We ran DFT-PBEsol on monoclinic BiSbGeO5 in Cm (remark: doubtful) and found that its orientationally averaged effective hole mass (harmonic average) is 3.017 mₑ. When orthorhombic SnKBr3 in Cmcm is calculated with DFT-PBEsol, the orientationally averaged effective hole mass (harmonic average) is 0.542 mₑ, the modulus of rigidity (Hill average) is 7.26 GPa, the VRH Young's modulus is 19.38 GPa, the Poisson's ratio (Hill) is 0.336 and the polycrystalline longitudinal sound velocity is 2.705 km/s. When monoclinic InAgSe2O8 in C2/m is calculated with DFT-PBEsol (remark: doubtful), the orientationally averaged effective hole mass (harmonic average) is 3.275 mₑ. When rhombohedral Bi2CdK4 in R-3m is calculated with DFT (LDA) (remark: doubtful), the orientationally averaged effective hole mass (harmonic average) is 1.236 mₑ. When triclinic GaAuBrI3 in P1 is calculated with rev-vdW-DF2 (remark: doubtful), the orientationally averaged effective hole mass (harmonic average) is 0.714 mₑ. We ran DFT (r2SCAN) on trigonal Zn2Mg4Ba3Sb6 in P31m and found that its orientationally averaged effective hole mass (harmonic average) is 0.211 mₑ and its BaZn2Sb2–BaMg2Sb2 mixing energy (P-3m1 endmembers as reference) is 8.131 meV atom⁻¹. When Sr4CaTe5 in I4/mmm is calculated with N12, the orientationally averaged effective hole mass (harmonic average) is 0.341 mₑ. When Mg2Zn4Se4TeS in Cm is calculated with vdW-DF3-opt2, the orientationally averaged effective hole mass (harmonic average) is 0.324 mₑ. When rhombohedral AuBa2O2I in R-3m is calculated with rev-vdW-DF2 (remark: doubtful), the orientationally averaged effective hole mass (harmonic average) is 4.228 mₑ. We ran r2SCAN+rVV10 on a 2D slab of trigonal CoMg2Br6 in P-31m (1L) and found that its orientationally averaged effective hole mass (harmonic average) is 2.447 mₑ and its highest spin moment of any atom is 2.596 μ_B. We ran DFT (r2SCAN) on BiI2Br in P1 and found that its orientationally averaged effective hole mass (harmonic average) is 1.105 mₑ. When NaAlPH in Cmc21 is calculated with DFT (r2SCAN), the orientationally averaged effective hole mass (harmonic average) is 0.813 mₑ. When a sheet of Mg2Ga2S2Se3 in P-3m1 (1 layer) is calculated with DFT (LDA), the orientationally averaged effective hole mass (harmonic average) is 0.354 mₑ. We ran vdW-DF2 on monoclinic Zn2Mg4S4TeSe in Cm and found that its orientationally averaged effective hole mass (harmonic average) is 0.641 mₑ and its Mg2ZnS2Se–Mg2ZnS2Te mixing energy (Cmc21 endmembers as reference) is 4.075 meV atom⁻¹. When monoclinic ordered ZnSe0.25Te0.25S0.5 in Cm is calculated with DFT (LDA), the orientationally averaged effective hole mass (harmonic average) is 0.317 mₑ and the Zn4SeTe3–Zn4SeS3 mixing energy (Cm endmembers as reference) is 34.21 meV atom⁻¹. We ran hybrid DFT (HSE06) on triclinic ordered Al0.25Ga0.75P0.25As0.5Sb0.25 in P1 and found that its orientationally averaged effective hole mass (harmonic average) is 0.185 mₑ and its Ga4PAs2Sb–Al4PAs2Sb mixing energy (I-4 endmembers as reference) is 2.330 meV atom⁻¹. When orthorhombic InHg2CsSe4 in I222 is calculated with r2SCAN+D3(BJ)-ATM+SOC (remark: doubtful), the orientationally averaged effective hole mass (harmonic average) is 1.498 mₑ. We ran DFT-PBEsol on monoclinic AlGa5P4As2 in Cm and found that its orientationally averaged effective hole mass (harmonic average) is 0.192 mₑ, its modulus of rigidity (Hill average) is 48.43 GPa, its VRH Young's modulus is 120.8 GPa, its Poisson's ratio (Hill) is 0.247 and its theoretical Vickers hardness (Hv, empirical model) is 7.314 GPa. When monoclinic ordered AlP0.2Sb0.2As0.6 in Cm is calculated with WC, the orientationally averaged effective hole mass (harmonic average) is 0.330 mₑ and the Al5PAs4–Al5PSb4 mixing energy (Imm2 endmembers as reference) is 12.62 meV atom⁻¹. We ran DFT-PBEsol on rhombohedral AgScRbCsF6 in R3 (remark: doubtful) and found that its orientationally averaged effective hole mass (harmonic average) is 2.377 mₑ. We ran rVV10 on a 2D slab of triclinic VHgO3 in P-1 (1L) and found that its orientationally averaged effective hole mass (harmonic average) is 3.689 mₑ. We ran rSCAN on orthorhombic Na3KOBr2 in Immm (remark: doubtful) and found that its orientationally averaged effective hole mass (harmonic average) is 1.597 mₑ. We ran DFT (LDA) on Cs4BeP2 in R-3m and found that its orientationally averaged effective hole mass (harmonic average) is 0.940 mₑ, its modulus of rigidity (Hill average) is 7.86 GPa, its VRH Young's modulus is 20.61 GPa, its elastic tensor component C11 is 31.09 GPa, its elastic tensor component C12 is 15.75 GPa and its elastic tensor component C13 is 7.66 GPa. When a 2D slab of Sb2S3 is calculated with DFT (LDA), the orientationally averaged effective hole mass (harmonic average) is 1.192 mₑ.